Relaxed structures from a DFT study of the reaction O-SiH(NMe2)2* + H2O → O-SiH(NMe2)(OH)* + HNMe2 (co-reactant's ligand exchange; following O-H* + SiH(NMe2)3 → O-SiH(NMe2)2* + HNMe2; the grafted Si is bonded to one O of the surface) on hydroxylated monoclinic HfO2(-111), with 2.3 terminal OH and 2.3 bridging OH per nm²

They can include metastable forms, forms that only their symmetry keeps from distorting, and reference structures, such as a clean host or a free molecule. Many lattices were held, and may come from another functional. Learned potentials proposed many of the starting structures, and made any amorphous part.

A slab (2 C, 19 H, 36 Hf, 1 N, 79 O and 1 Si atoms), relaxed in r2SCAN+rVV10 with the first 45 atoms held:
138
Lattice="11.8704 0 0 -4.9449 11.0328 0 0 0 27.5" pbc="T T F"
H 5.751 0.775 6.004
H 0.148 4.439 6
H 6.411 8.122 6.001
O 6.536 0.742 6.556
O 0.933 4.409 6.553
O 7.196 8.091 6.554
H 7.313 2.317 6.789
H 1.708 5.995 6.787
H -3.897 9.674 6.787
O 7.827 3.063 7.194
O 2.221 6.74 7.193
O -3.384 10.418 7.194
O 10.59 0.437 7.717
O 4.985 4.115 7.717
O -0.62 7.793 7.717
O 4.18 0.523 7.891
O -1.425 4.201 7.891
O 4.84 7.878 7.891
O 1.743 1.992 8.309
Hf 9.5 2.307 8.263
O 8.008 5.67 8.308
Hf 3.895 5.984 8.263
O 2.403 9.348 8.307
Hf -1.71 9.662 8.263
Hf 6.26 0.164 8.485
O 8.253 0.694 8.528
Hf 3.756 2.563 8.468
Hf 0.655 3.841 8.484
O 2.648 4.372 8.528
Hf -1.849 6.241 8.467
Hf 6.92 7.519 8.484
O -2.957 8.05 8.527
Hf 4.416 9.918 8.467
Hf 0.508 0.409 8.787
Hf 6.774 4.087 8.787
Hf 1.168 7.764 8.787
O 5.817 2.116 9.188
O 0.213 5.793 9.187
O 6.478 9.47 9.187
O -0.556 2.245 9.378
O 5.71 5.923 9.378
O 0.104 9.6 9.378
O 8.502 3.201 9.728
O 2.897 6.879 9.728
O -2.708 10.556 9.728
O 3.699 2.763 10.432
O -1.909 6.446 10.436
O 4.362 10.12 10.434
O 6.606 0.148 10.787
O 1.005 3.826 10.782
O 7.28 7.506 10.794
O 0.209 0.293 10.94
O 6.474 3.979 10.936
O 0.865 7.66 10.944
Hf 5.492 1.977 11.288
Hf -0.121 5.663 11.303
Hf 6.154 9.331 11.288
Hf -0.269 2.277 11.532
Hf 5.999 5.962 11.54
O 4.221 0.415 11.617
O -1.383 4.084 11.606
O 4.885 7.77 11.607
Hf 0.384 9.638 11.59
O 9.623 1.677 11.668
Hf 8.511 3.489 11.748
O 4.021 5.367 11.668
Hf 2.901 7.178 11.747
O -1.591 9.036 11.689
Hf -2.689 10.849 11.751
Hf 8.356 0.118 11.976
Hf 2.755 3.805 11.967
Hf -2.828 7.453 12.007
O 1.774 1.794 12.345
O 2.423 9.161 12.349
O 8.033 5.469 12.36
O 7.227 1.945 12.501
O 1.632 5.633 12.496
O -3.97 9.303 12.515
O 4.555 3.019 12.829
O 5.206 10.35 12.842
O -1.065 6.651 12.856
O -0.279 2.529 13.561
O 5.99 6.229 13.576
O 0.346 9.888 13.622
O 8.794 3.492 13.895
O 3.209 7.201 13.902
O -2.395 10.895 13.96
O 2.424 3.682 14.053
O -3.156 7.327 14.123
O 3.092 11.029 14.073
Hf 1.471 1.702 14.483
Hf 7.738 5.351 14.494
Hf 2.096 9.043 14.484
Hf -3.661 9.312 14.735
O 5.591 1.43 14.781
Hf 7.585 1.932 14.794
Hf 4.496 3.255 14.785
O -0.006 5.043 14.758
Hf 1.987 5.612 14.784
O 6.254 8.762 14.773
Hf 5.13 10.571 14.802
Hf -1.1 6.808 14.888
O 0.224 0.111 14.975
Hf -1.273 3.433 15.031
O 6.512 3.788 14.997
Hf 4.991 7.156 15.03
O 0.909 7.431 14.96
Hf -0.615 10.917 15.181
O 9.658 1.563 15.418
O 4.056 5.269 15.41
O -1.542 8.928 15.44
O 3.259 1.758 15.535
O 9.508 5.233 15.557
O 3.919 9.014 15.553
O 0.422 2.703 16.089
O 6.693 6.4 16.098
O 1.169 10.09 16.053
H 0.938 3.466 16.474
H 7.222 7.111 16.515
H 1.686 10.822 16.483
O 7.328 1.362 16.743
O 1.705 4.999 16.717
O -3.626 8.813 16.71
O -1.179 7.304 17.072
H 1.654 0.399 17.221
H 2.509 4.957 17.244
Si -2.058 8.799 17.211
H 8.142 1.33 17.254
N -1.362 10.516 17.4
H -1.229 6.713 17.83
C 2.492 0.347 17.917
H 2.868 1.359 18.079
H 0.441 9.753 18.233
H 5.167 0.468 18.416
C -0.292 10.534 18.429
H -2.217 8.611 18.703
H -2.829 10.976 18.867
H -0.729 10.375 19.421

A slab (2 C, 19 H, 36 Hf, 1 N, 79 O and 1 Si atoms), relaxed in r2SCAN+rVV10 with the first 45 atoms held:
138
Lattice="11.8704 0 0 -4.9449 11.0328 0 0 0 27.5" pbc="T T F"
H 5.751 0.775 6.004
H 0.148 4.439 6
H 6.411 8.122 6.001
O 6.536 0.742 6.556
O 0.933 4.409 6.553
O 7.196 8.091 6.554
H 7.313 2.317 6.789
H 1.708 5.995 6.787
H -3.897 9.674 6.787
O 7.827 3.063 7.194
O 2.221 6.74 7.193
O -3.384 10.418 7.194
O 10.59 0.437 7.717
O 4.985 4.115 7.717
O -0.62 7.793 7.717
O 4.18 0.523 7.891
O -1.425 4.201 7.891
O 4.84 7.878 7.891
O 1.743 1.992 8.309
Hf 9.5 2.307 8.263
O 8.008 5.67 8.308
Hf 3.895 5.984 8.263
O 2.403 9.348 8.307
Hf -1.71 9.662 8.263
Hf 6.26 0.164 8.485
O 8.253 0.694 8.528
Hf 3.756 2.563 8.468
Hf 0.655 3.841 8.484
O 2.648 4.372 8.528
Hf -1.849 6.241 8.467
Hf 6.92 7.519 8.484
O -2.957 8.05 8.527
Hf 4.416 9.918 8.467
Hf 0.508 0.409 8.787
Hf 6.774 4.087 8.787
Hf 1.168 7.764 8.787
O 5.817 2.116 9.188
O 0.213 5.793 9.187
O 6.478 9.47 9.187
O -0.556 2.245 9.378
O 5.71 5.923 9.378
O 0.104 9.6 9.378
O 8.502 3.201 9.728
O 2.897 6.879 9.728
O -2.708 10.556 9.728
O 3.699 2.769 10.434
O -1.908 6.446 10.435
O 4.364 10.123 10.433
O 6.606 0.15 10.786
O 1.008 3.824 10.783
O 7.281 7.506 10.792
O 0.211 0.294 10.94
O 6.473 3.98 10.937
O 0.865 7.66 10.945
Hf 5.491 1.98 11.289
Hf -0.117 5.661 11.3
Hf 6.153 9.331 11.288
Hf -0.268 2.277 11.532
Hf 5.998 5.963 11.54
O 4.221 0.414 11.613
O -1.381 4.082 11.603
O 4.883 7.771 11.599
Hf 0.386 9.64 11.589
O 9.625 1.677 11.669
Hf 8.511 3.488 11.747
O 4.021 5.368 11.678
Hf 2.9 7.179 11.748
O -1.589 9.033 11.691
Hf -2.687 10.846 11.749
Hf 8.356 0.119 11.976
Hf 2.754 3.807 11.977
Hf -2.829 7.451 12.003
O 1.778 1.791 12.347
O 2.424 9.165 12.347
O 8.036 5.468 12.358
O 7.227 1.947 12.501
O 1.631 5.634 12.496
O -3.97 9.302 12.513
O 4.548 3.013 12.833
O 5.207 10.35 12.841
O -1.067 6.64 12.854
O -0.271 2.532 13.564
O 6.006 6.255 13.57
O 0.349 9.894 13.622
O 8.803 3.493 13.892
O 3.208 7.216 13.905
O -2.39 10.887 13.96
O 8.042 -0.001 14.073
O 2.41 3.679 14.071
O -3.149 7.332 14.12
Hf 1.482 1.694 14.476
Hf 7.737 5.353 14.491
Hf 2.1 9.047 14.483
Hf -3.661 9.312 14.734
O 5.601 1.426 14.789
Hf 7.59 1.933 14.797
Hf 4.498 3.253 14.789
O -0.001 5.045 14.789
Hf 2.009 5.625 14.8
O 6.258 8.765 14.774
Hf 5.133 10.572 14.802
Hf -1.099 6.81 14.877
O 0.902 7.438 14.943
O 0.228 0.114 14.974
Hf -1.273 3.436 15.024
O 6.52 3.787 14.987
Hf 4.993 7.156 15.033
Hf -0.608 10.918 15.184
O 4.082 5.253 15.338
O 9.667 1.568 15.422
O 3.26 1.748 15.533
O -1.524 8.923 15.453
O 9.505 5.233 15.557
O 3.924 9.019 15.553
O 0.433 2.7 16.104
O 6.695 6.399 16.097
O 1.174 10.087 16.057
H 0.972 3.413 16.504
H 7.222 7.11 16.517
H 1.692 10.819 16.487
O 7.338 1.361 16.744
O -3.621 8.814 16.706
O 1.84 5.267 16.779
O -1.2 7.269 17.084
H 1.658 0.397 17.223
H 1.076 5.621 17.243
Si -2.053 8.801 17.204
H 8.153 1.329 17.255
N -1.358 10.517 17.403
H -1.424 6.671 17.805
C 2.496 0.347 17.92
H 2.871 1.361 18.081
H 0.447 9.757 18.237
H 5.166 0.471 18.428
C -0.289 10.535 18.434
H -2.212 8.609 18.696
H -2.825 10.976 18.87
H -0.728 10.37 19.424

A slab (2 C, 19 H, 36 Hf, 1 N, 79 O and 1 Si atoms), relaxed in r2SCAN+rVV10 with the first 45 atoms held:
138
Lattice="11.8704 0 0 -4.9449 11.0328 0 0 0 27.5" pbc="T T F"
H 5.751 0.775 6.004
H 0.148 4.439 6
H 6.411 8.122 6.001
O 6.536 0.742 6.556
O 0.933 4.409 6.553
O 7.196 8.091 6.554
H 7.313 2.317 6.789
H 1.708 5.995 6.787
H -3.897 9.674 6.787
O 7.827 3.063 7.194
O 2.221 6.74 7.193
O -3.384 10.418 7.194
O 10.59 0.437 7.717
O 4.985 4.115 7.717
O -0.62 7.793 7.717
O 4.18 0.523 7.891
O -1.425 4.201 7.891
O 4.84 7.878 7.891
O 1.743 1.992 8.309
Hf 9.5 2.307 8.263
O 8.008 5.67 8.308
Hf 3.895 5.984 8.263
O 2.403 9.348 8.307
Hf -1.71 9.662 8.263
Hf 6.26 0.164 8.485
O 8.253 0.694 8.528
Hf 3.756 2.563 8.468
Hf 0.655 3.841 8.484
O 2.648 4.372 8.528
Hf -1.849 6.241 8.467
Hf 6.92 7.519 8.484
O -2.957 8.05 8.527
Hf 4.416 9.918 8.467
Hf 0.508 0.409 8.787
Hf 6.774 4.087 8.787
Hf 1.168 7.764 8.787
O 5.817 2.116 9.188
O 0.213 5.793 9.187
O 6.478 9.47 9.187
O -0.556 2.245 9.378
O 5.71 5.923 9.378
O 0.104 9.6 9.378
O 8.502 3.201 9.728
O 2.897 6.879 9.728
O -2.708 10.556 9.728
O 3.711 2.775 10.44
O -1.898 6.465 10.428
O 4.359 10.131 10.433
O 6.618 0.17 10.804
O 1.014 3.82 10.794
O 7.279 7.52 10.779
O 0.206 0.303 10.947
O 6.469 3.969 10.946
O 0.863 7.66 10.944
Hf 5.497 1.982 11.292
Hf -0.112 5.66 11.296
Hf 6.154 9.332 11.274
O -1.388 4.088 11.548
Hf 5.997 5.968 11.528
O 4.218 0.418 11.572
Hf -0.284 2.289 11.582
O 4.877 7.763 11.574
Hf 0.385 9.651 11.586
O 9.61 1.677 11.685
Hf 8.52 3.507 11.734
O 4.028 5.343 11.697
Hf 2.901 7.161 11.748
O -1.577 9.05 11.718
Hf -2.693 10.866 11.756
Hf 8.357 0.113 11.999
Hf 2.748 3.788 11.986
Hf -2.825 7.47 11.981
O 8.033 5.498 12.311
O 2.418 9.146 12.336
O 1.758 1.801 12.363
O 1.625 5.622 12.503
O -3.972 9.317 12.504
O 7.234 1.959 12.572
O -1.062 6.64 12.845
O 5.183 10.306 12.829
O 4.539 2.918 12.877
O -0.294 2.587 13.609
O 6.003 6.272 13.552
O 0.395 10.014 13.62
O 8.863 3.576 13.827
O 3.214 7.183 13.896
O -2.373 10.911 13.956
O 2.426 3.689 14.073
O -3.143 7.36 14.078
O 3.044 10.996 14.103
Hf 7.762 5.395 14.44
Hf 1.429 1.722 14.492
Hf 2.135 9.04 14.455
Hf 7.69 2.02 14.745
Hf -3.638 9.319 14.724
Hf 4.518 3.264 14.816
O 6.511 3.829 14.818
O -0.034 5.042 14.842
Hf 1.96 5.596 14.801
O 6.286 8.721 14.785
Hf 5.142 10.507 14.782
Hf -1.091 6.832 14.861
O 0.916 7.438 14.92
O 0.238 0.089 14.969
Hf 4.999 7.134 15.033
O 9.707 1.431 15.164
O 5.744 1.466 15.192
Hf -1.386 3.442 15.186
Hf -0.594 10.944 15.196
O 4.069 5.248 15.424
O -1.539 8.964 15.437
O 3.274 1.752 15.506
O -2.376 5.359 15.551
O 3.922 8.96 15.558
O 0.393 2.687 16.137
O 6.703 6.359 16.095
O 1.11 9.917 16.109
O 8.6 3.027 16.446
H 0.905 3.442 16.525
H 7.235 7.075 16.501
O -3.609 8.76 16.7
H 0.875 9.167 16.669
H 8.162 3.791 16.84
O 1.729 5.047 16.756
H 1.591 0.342 17.108
O -1.039 7.396 17.085
H 2.555 4.998 17.247
Si -2.053 8.805 17.217
N -1.399 10.54 17.41
C 2.396 0.344 17.844
H -1.05 6.803 17.843
H 2.724 1.375 17.991
H 0.393 9.911 18.407
H 5.018 0.613 18.464
C -0.395 10.657 18.494
H -2.222 8.605 18.707
H -2.959 10.987 18.785
H -0.88 10.523 19.468

A slab (2 C, 19 H, 36 Hf, 1 N, 79 O and 1 Si atoms), relaxed in r2SCAN+rVV10 with the first 45 atoms held:
138
Lattice="11.8704 0 0 -4.9449 11.0328 0 0 0 27.5" pbc="T T F"
H 5.751 0.775 6.004
H 0.148 4.439 6
H 6.411 8.122 6.001
O 6.536 0.742 6.556
O 0.933 4.409 6.553
O 7.196 8.091 6.554
H 7.313 2.317 6.789
H 1.708 5.995 6.787
H -3.897 9.674 6.787
O 7.827 3.063 7.194
O 2.221 6.74 7.193
O -3.384 10.418 7.194
O 10.59 0.437 7.717
O 4.985 4.115 7.717
O -0.62 7.793 7.717
O 4.18 0.523 7.891
O -1.425 4.201 7.891
O 4.84 7.878 7.891
O 1.743 1.992 8.309
Hf 9.5 2.307 8.263
O 8.008 5.67 8.308
Hf 3.895 5.984 8.263
O 2.403 9.348 8.307
Hf -1.71 9.662 8.263
Hf 6.26 0.164 8.485
O 8.253 0.694 8.528
Hf 3.756 2.563 8.468
Hf 0.655 3.841 8.484
O 2.648 4.372 8.528
Hf -1.849 6.241 8.467
Hf 6.92 7.519 8.484
O -2.957 8.05 8.527
Hf 4.416 9.918 8.467
Hf 0.508 0.409 8.787
Hf 6.774 4.087 8.787
Hf 1.168 7.764 8.787
O 5.817 2.116 9.188
O 0.213 5.793 9.187
O 6.478 9.47 9.187
O -0.556 2.245 9.378
O 5.71 5.923 9.378
O 0.104 9.6 9.378
O 8.502 3.201 9.728
O 2.897 6.879 9.728
O -2.708 10.556 9.728
O 3.699 2.763 10.432
O -1.909 6.447 10.436
O 4.362 10.12 10.434
O 6.606 0.148 10.787
O 1.005 3.826 10.781
O 7.28 7.506 10.794
O 0.21 0.294 10.94
O 6.474 3.98 10.936
O 0.865 7.66 10.944
Hf 5.492 1.977 11.288
Hf -0.121 5.663 11.303
Hf 6.154 9.331 11.288
Hf -0.269 2.278 11.532
Hf 5.999 5.962 11.54
O 4.221 0.415 11.618
O -1.383 4.084 11.606
O 4.885 7.77 11.606
Hf 0.384 9.639 11.59
O 9.623 1.677 11.669
Hf 8.511 3.489 11.748
O 4.021 5.367 11.669
Hf 2.901 7.178 11.747
O -1.591 9.036 11.69
Hf -2.689 10.849 11.752
Hf 8.356 0.118 11.976
Hf 2.755 3.805 11.967
Hf -2.828 7.453 12.007
O 1.774 1.794 12.346
O 2.423 9.161 12.349
O 8.033 5.469 12.36
O 7.227 1.945 12.501
O 1.632 5.633 12.496
O -3.971 9.303 12.516
O 4.555 3.018 12.83
O 5.206 10.348 12.842
O -1.065 6.651 12.855
O -0.278 2.53 13.561
O 5.99 6.23 13.575
O 0.346 9.889 13.622
O 8.794 3.492 13.895
O 3.209 7.201 13.902
O -2.396 10.895 13.961
O 2.425 3.682 14.053
O -3.156 7.327 14.123
O 3.092 11.029 14.073
Hf 1.471 1.702 14.483
Hf 7.737 5.351 14.494
Hf 2.096 9.043 14.484
Hf -3.661 9.312 14.737
O 5.591 1.43 14.782
Hf 7.585 1.932 14.794
Hf 4.496 3.255 14.785
O -0.006 5.043 14.757
Hf 1.987 5.612 14.784
O 6.254 8.762 14.777
Hf 5.129 10.571 14.802
Hf -1.1 6.808 14.887
O 0.224 0.112 14.978
Hf -1.273 3.433 15.03
O 6.512 3.788 14.999
Hf 4.991 7.156 15.03
O 0.909 7.431 14.959
Hf -0.615 10.917 15.181
O 9.658 1.564 15.416
O 4.056 5.27 15.411
O -1.542 8.928 15.441
O 3.259 1.758 15.535
O 9.508 5.233 15.557
O 3.918 9.015 15.552
O 0.421 2.705 16.09
O 6.691 6.399 16.099
O 1.169 10.089 16.053
H 0.937 3.468 16.474
H 7.22 7.109 16.516
H 1.685 10.823 16.483
O 7.328 1.357 16.742
O 1.703 5 16.717
O -3.625 8.813 16.711
O -1.177 7.302 17.07
H 1.661 0.404 17.22
H 2.506 4.955 17.245
Si -2.056 8.798 17.21
H 8.141 1.325 17.255
N -1.358 10.514 17.4
H -1.219 6.714 17.83
C 2.497 0.346 17.918
H 2.876 1.357 18.086
H 0.439 9.745 18.24
H 5.176 0.462 18.416
C -0.289 10.531 18.431
H -2.211 8.61 18.703
H -2.828 10.971 18.864
H -0.73 10.378 19.423
